First-principles data

We ran rVV10 on Mo2Br7Cl (Cm) and found that its formation energy is -0.87 eV per atom.

We ran r2SCAN on C40 NbSi2 (P6222) and found that its formation energy is -0.53 eV per atom. When it is measured, the formation enthalpy is -32.1 kcal/mol (298 K).

When Sn6Ge2Te5Se3 (Immm) is calculated with PET-OMAD-S (machine-learned potential), the formation energy is -0.27 eV per atom.

When ScHfAg4 (P4/mmm) is calculated with PBEsol, the formation energy is -0.21 eV per atom.

When PbSn5Se5S (Cm) is calculated with PBEsol, the formation energy is -0.46 eV per atom.

When Sc12SbAsSe10 (C2/m) is calculated with r2SCAN, the formation energy is -1.75 eV per atom.

We ran r2SCAN+SOC on RhPtPd2Ga2 (Pmc21) (remark: doubtful: it includes the strain energy of another functional's geometry) and found that its formation energy is -0.59 eV per atom.

When Nb2Sn3S10 (C2/m) is calculated with r2SCAN+D3(BJ), the formation energy is -0.81 eV per atom.

When Ta4Rh5In (P4/mmm) is calculated with r2SCAN+rVV10+SOC (remark: doubtful: it includes the strain energy of another functional's geometry), the formation energy is -0.51 eV per atom.

We ran PBEsol on Ca2Pb2TeS3 (I4/mmm) and found that its formation energy is -1.20 eV per atom.

When Ti5AlPb2 (I4/mcm) is calculated with r2SCAN+SOC (remark: doubtful: it includes the strain energy of another functional's geometry), the formation energy is -0.25 eV per atom.

When Al2InGa3PAs5 (R3) is calculated with r2SCAN, the formation energy is -0.49 eV per atom.

When Li2SrAsH (Cmcm) is calculated with r2SCAN, the formation energy is -0.88 eV per atom.

We ran HSE06 on BaTa2S6 (C2/m) and found that its formation energy is -1.24 eV per atom.

When Cu2CdGeSe2S2 (Fmm2) is calculated with r2SCAN, the formation energy is -0.47 eV per atom.

When Fe2PtNi5 (R3m) is calculated with PBEsol, the formation energy is 0.03 eV per atom.

We ran r2SCAN on TaNb2Si2 (P4/mbm) and found that its formation energy is -0.69 eV per atom.

We ran r2SCAN+rVV10 on Mg3Ir2Ag (P4/mmm) and found that its formation energy is -0.28 eV per atom.

We ran HSE06 on YSc2Al (P4mm) (remark: doubtful: it includes the strain energy of another functional's geometry) and found that its formation energy is -0.21 eV per atom.

We ran MACE-MPA-0+D3(BJ) (machine-learned potential) on Sr4MgZnSb4 (Cm) (remark: doubtful: it relaxed to a cell whose proportions differ from the given one's by over 8%) and found that its formation energy is -0.86 eV per atom.

We ran r2SCAN-L on Au2Ag3 (R-3m) (remark: doubtful: it includes the strain energy of another functional's geometry) and found that its formation energy is -0.04 eV per atom.

When alpha-NiMoO4 (C2/m) is calculated with r2SCAN+rVV10 (remark: doubtful: it includes the strain energy of another functional's geometry), the formation energy is -1.86 eV per atom. When it is measured, the formation enthalpy is -251.3 kcal/mol (298 K).

When Ca2Hf3ZrIr4 (C222) is calculated with MS2 (remark: doubtful: it includes the strain energy of another functional's geometry), the formation energy is -0.66 eV per atom.

When BaLaZrTiN5 (I4/mmm) is calculated with WC (remark: doubtful: it includes the strain energy of another functional's geometry), the formation energy is -1.50 eV per atom.

When NaRhS2 (P-3m1) is calculated with HSE06, the formation energy is -0.98 eV per atom.

When UFeSi (Pnma) is calculated with LDA (remark: doubtful: it includes the strain energy of another functional's geometry), the formation energy is -0.49 eV per atom.

We ran r2SCAN on Li2CuAgO4 (Pmm2) and found that its formation energy is -0.90 eV per atom.

When VNi2Zn (P4/mmm) is calculated with r2SCAN, the formation energy is -0.22 eV per atom.

We ran r2SCAN on Pd2Au3In2 (C2/m) and found that its formation energy is -0.34 eV per atom.

We ran r2SCAN+D3(BJ)-ATM on Mg3Y3RhPd2 (P-62m) and found that its formation energy is -0.68 eV per atom.

When RbSnTe2S (P-1) is calculated with vdW-DF3-opt1 (remark: doubtful: it includes the strain energy of another functional's geometry), the formation energy is -0.59 eV per atom.

When Sc6IrSb2 (P-62m) is calculated with rMS-RPBEl (remark: doubtful: it includes the strain energy of another functional's geometry), the formation energy is -0.79 eV per atom.